DFT results

1. BaCa2MgSn2O8 (space group P-3): DFT (LDA) electron band mass 0.36 m0
2. MgPb2S2Se (space group I4/mmm), neutral Pb vacancy, periodic cell with 30 atoms: DFT-r2SCAN average outward displacement of the defect's nearest neighbors 0.072 angstrom, greatest distance moved by any host atom 0.140 angstrom
3. (10-10) Y2MnGa3 surface (space group P6_3/mmc), 14.3 Å thick layer: optB88-vdW (remark: doubtful: it includes the strain energy of another functional's geometry) surface energy γ 1.29 J/m^2
4. (11-20) BaIrPtO6 surface (space group P312), 10.6 Å thick layer: optB88-vdW magnetic moment per atom 0.11 Bohr magnetons per atom
5. SrVO3 (space group P2_1/m): DFT-PBEsol magnetic moment per atom 0.20 Bohr magnetons per atom
6. Hf2Zr2TaS10 (space group P-3m1), neutral H interstitial, 45-atom cell, from the pure elements: MS1 (remark: doubtful: it includes the strain energy of another functional's geometry) ΔE_f 0.92 eV
7. (010) Cs2In2As2O surface (space group C2/m), 10.8 Å thick layer: MS-PBEl electron affinity 2.59 eV
8. (100) LiYS2 surface (space group I4_1/amd), 10.8 Å thick layer: DFT-HSE06 calculated energy band gap 3.08 eV